With DFT-r2SCAN, we obtain for vanadium replacing Ti (site 4 of 4) in HfTi7N8 (space group C2/m, #12) (site fraction 1/21) a lattice constant a of 6.040 Å, a lattice constant b of 8.533 Å, a lattice constant c of 6.055 Å, a mean distance from the doped site to its 6 nearest neighbours of 2.133 Å and a change in volume per atom of -0.338 %.
Calculations on As replacing Se (AsSe) (site 2 of 3) in TiMoSe3Te (space group P3m1, #156) (site fraction 1/12) with r²SCAN+rVV10 yield a lattice constant a of 3.470 Å, a lattice constant c of 12.95 Å, a mean distance from the doped site to its 3 nearest neighbours of 2.511 Å and a change in volume per atom of -0.400 %.